DFT (PBEsol) predicts that YScAl2N4 (C2/m) (+1.5% biaxial strain in the (001) plane) has an energy relative to the unstrained cell of 4.652 meV/atom and a mean in-plane stress, positive in tension of 4.669 GPa.
M11 predicts that GaAl₂Sb₃ (#44) has a computed smallest direct gap of 5.245 eV.
r²SCAN+rVV10 gives La₂AlTe (#123) a volume of 33 Å³/atom.
r²SCAN-L gives Re₃Ru₅ (#187) (remark: doubtful: it includes the strain energy of another functional's geometry) a formation energy of -0.1 eV/atom.